Computed values

α-cristobalite SiO2(101) with 4.9 single silanols per nm², C atom (in C12H16HfN; bonded to 3 H and C; one of 2 alike) of the adsorbed product of the step O-Hf(MeCp)2(OMe)* + NH3 → O-Hf(MeCp)2(NH2)* + MeOH (earlier: Hf(MeCp)2Me(OMe) binds at O-H and loses Me as CH4), coverage 0.61 per nm² | r²SCAN+rVV10 (remark: the product may have lower forms) | r(C-H) 1.09 angstrom | length of the C–C bond 1.49 angstrom | Δz above the uppermost heavy atom of the adsorbate-free surface 3.1 angstrom
adsorbate-free Mo(110), C atom (in C12H11Mo; bonded to H, 2 C and Mo, and to Mo of the surface; C-C 1.43 to 1.45 Å, C-Mo 2.22 Å, C-surface Mo 2.35 Å) of reacted Mo(C6H6)2 (split into C12H11Mo (on Mo) and H (on Mo)), adsorption density 0.89 nm⁻² | r²SCAN+rVV10 (remark: other products may be lower) | r(C-H) 1.16 angstrom | Δz above the uppermost heavy atom of the adsorbate-free surface 2.3 angstrom
bare MgO(100) surface, C atom (bonded to 3 H and C) of intact adsorbed EtOH, adsorption density 0.71 nm⁻² | r²SCAN+rVV10 | r(C-H) 1.09 angstrom | length of the C–C bond 1.51 angstrom | Δz above the uppermost heavy atom of the adsorbate-free surface 3.5 angstrom
AlN (101̄0) face with all top aluminum sites singly occupied by NH₂ and all top nitrogen sites singly occupied by hydrogen, C atom (in C4H10Al; bonded to 2 H, C and Al; one of 2 alike) of the adsorbed product of the step N-H* + AlEt3 → N-AlEt2* + C2H6, adsorption density 1.08 nm⁻² | r²SCAN+rVV10 (remark: the product may have lower forms) | r(C-H) 1.10 angstrom | length of the C–C bond 1.54 angstrom | r(C-Al) 2.01 angstrom | Δz above the uppermost heavy atom of the adsorbate-free surface 1.4 angstrom
O-precovered Ru(0001) (0.25 ML, hcp sites, 2×2), C atom (bonded to 2 H, C and S) of intact adsorbed EtSH, adsorption density 0.99 nm⁻² | r²SCAN+rVV10 | r(C-H) 1.09 angstrom | length of the C–C bond 1.51 angstrom | r(C-S) 1.84 angstrom | Δz above the uppermost heavy atom of the adsorbate-free surface 2.3 angstrom
bare NiAl(110), C atom (bonded to 2 H, O and C) of intact adsorbed EtOH, coverage 1.08 per nm² | r²SCAN+rVV10 | r(C-H) 1.09 angstrom | r(C-O) 1.46 angstrom | length of the C–C bond 1.51 angstrom | Δz above the uppermost heavy atom of the adsorbate-free surface 3.2 angstrom
clean (0001) face of Al₂O₃ in the alpha phase, C atom (bonded to H, O and 2 C) of intact adsorbed AlMe2(OiPr), adsorption density 0.73 nm⁻² | r²SCAN+rVV10 (remark: at best metastable, as a reacted form is lower) | r(C-H) 1.10 angstrom | r(C-O) 1.44 angstrom | length of the C–C bond 1.52 angstrom | Δz above the uppermost heavy atom of the adsorbate-free surface 3.1 angstrom
non-crystalline InGaZnO₄ carrying 6.9 OH per nm² of surface, C atom (in C8H25N4Sn; bonded to 3 H and N; one of 8 alike) of reacted Sn(NMe2)4 (turned into C8H25N4Sn (with H from the slab, on Ga and O)), adsorption density 0.86 nm⁻² | r²SCAN+rVV10 (remark: one small patch, and a learned potential made the glass; the surface is metastable, as it has a lower form; other products may be lower) | r(C-H) 1.09 angstrom | r(C-N) 1.48 angstrom | Δz above the uppermost heavy atom of the adsorbate-free surface 1.7 angstrom
TiN(111), with a full layer of O in the places of the next N, and H on one O in three, C atom (in C5H9N2, which has no bond to the surface; bonded to 3 H and N; one of 2 alike) of reacted 1,3-dimethylimidazol-2-ylidene (turned into C5H9N2 (with H from the slab, with no bond to the surface)), coverage 1.08 per nm² | r²SCAN+rVV10 (remark: an idealized termination; other products may be lower) | r(C-H) 1.09 angstrom | r(C-N) 1.45 angstrom | Δz above the uppermost heavy atom of the adsorbate-free surface 2.5 angstrom
H-terminated Si(100)-(2×1) (one H per dimer atom), C atom (in C3H6O2; bonded to 3 H and C) of reacted EtCOOH (inserted into a surface Si-Si bond), adsorption density 0.85 nm⁻² | r²SCAN+rVV10 (remark: other products may be lower) | r(C-H) 1.09 angstrom | length of the C–C bond 1.53 angstrom | Δz above the uppermost heavy atom of the adsorbate-free surface 4.0 angstrom
hydroxylated monoclinic HfO2(-111), with 2.3 terminal OH and 2.3 bridging OH per nm², C atom (bonded to 2 H, C and S) of intact adsorbed BuSH, coverage 0.76 per nm² | r²SCAN+rVV10 | r(C-H) 1.09 angstrom | length of the C–C bond 1.52 angstrom | r(C-S) 1.82 angstrom | Δz above the uppermost heavy atom of the adsorbate-free surface 1.7 angstrom
gaseous trimethyl(pyrrolidino)silane (SiMe3(NC4H8)), C atom (bonded to 2 H and 2 C; one of 2 alike), gas phase, single molecule | r²SCAN+rVV10 | r(C-H) 1.09 angstrom | length of the C–C bond 1.53 angstrom